near-interfacial V_O in an amorphous SiO₂/InGaZnO₄ bilayer, both layers amorphous, 3.1 Å deep in a-InGaZnO₄ from interface 2, bonded to 1 Ga, 1 In and 1 Zn, for EF at the valence band edge of a-InGaZnO₄ and O₂ molecules as the reservoir / HISS (remark: one site in one model; not converged with the cell's size; a lower structure may be missing; not checked against measurements) / formation energy (charge +2) -2.04 eV